{"formula": "N1 Na3", "sg": "P4/nmm", "xc": "r²SCAN+rVV10", "theoretical energy band gap [eV]": 0.0}
{"formula": "Au8 Y1", "sg": "I4/mmm", "xc": "r2SCAN", "theoretical energy band gap [eV]": 0.0}
{"formula": "B3 Hg1 Li1 O6", "sg": "C2/m", "xc": "HSE06", "theoretical energy band gap [eV]": 4.7}
{"formula": "tetragonal LaOCl", "sg": "P4/nmm", "xc": "HSE06", "theoretical energy band gap [eV]": 5.7}
{"formula": "Cu1 Ni1 Sn2", "sg": "Pmma", "xc": "r2SCAN", "theoretical energy band gap [eV]": 0.0}
{"formula": "As2 Ge2 Mg1 Se2", "sg": "P-3m1", "xc": "HSE06", "theoretical energy band gap [eV]": 1.1}
{"formula": "ilmenite-type ZnSiO₃", "xc": "HSE06", "theoretical energy band gap [eV]": 5.9}
{"formula": "Ga1 Sb1", "lab value": "band gap 0.73 eV (zincblende, 300 K)", "xc": "r2SCAN", "theoretical energy band gap [eV]": 0.4}
{"formula": "Ge1 K1 La1 S4", "sg": "P2₁", "lab value": "band gap 3.4 eV (monoclinic)", "xc": "r2SCAN", "theoretical energy band gap [eV]": 2.8}
{"formula": "chalcopyrite ZnSiP2", "sg": "I-42d", "lab value": "band gap 2.07 eV (chalcopyrite)", "xc": "r2SCAN", "theoretical energy band gap [eV]": 1.6}
{"formula": "tetragonal ZrOS", "sg": "P4/nmm", "xc": "evGW0", "theoretical energy band gap [eV]": 1.9}
{"formula": "H4 K1 Na3", "sg": "Pm-3m", "xc": "HSE06+D3", "theoretical energy band gap [eV]": 4.0}
{"formula": "Ca7 Mg5 O24 Te4", "sg": "R3", "xc": "HSE06", "theoretical energy band gap [eV]": 4.7}
{"formula": "Hg1 O6 Sr1 Ti2", "sg": "R3", "xc": "r2SCAN", "theoretical energy band gap [eV]": 2.0}
{"formula": "CsKSnF4", "sg": "Pnma", "xc": "HSE06", "theoretical energy band gap [eV]": 2.5}
{"formula": "BAsO3", "sg": "P213", "xc": "HSE06", "theoretical energy band gap [eV]": 6.4}
{"formula": "Br6 Cd1 Cs2 Hg1", "sg": "P-3m1", "xc": "HSE06", "theoretical energy band gap [eV]": 3.0}
{"formula": "BN", "sg": "Imm2", "lab value": "BN (hexagonal, P63/mmc): band gap 6.4 eV (approximate)", "xc": "HSE06", "theoretical energy band gap [eV]": 3.1}
{"formula": "Sr2NH", "sg": "R-3m", "xc": "HSE06", "theoretical energy band gap [eV]": 2.8}
{"formula": "rhombohedral double perovskite Pb₂ScTaO₆", "xc": "r2SCAN", "theoretical energy band gap [eV]": 3.5}
{"formula": "CuAlSeS", "sg": "Pmm2", "xc": "an optimally tuned hybrid with spin-orbit coupling", "theoretical energy band gap [eV]": 2.5}
{"formula": "Li1 Se2 Tl1", "sg": "I-4m2", "xc": "G0W0 with spin-orbit coupling", "theoretical energy band gap [eV]": 1.2}
{"formula": "Cd2 Hg1 Li2 Zr1", "sg": "P4/mmm", "xc": "r2SCAN", "theoretical energy band gap [eV]": 0.0}
{"formula": "O10 Pb2 Ta3 Tl1", "sg": "P4/mmm", "xc": "HSE06", "theoretical energy band gap [eV]": 3.1}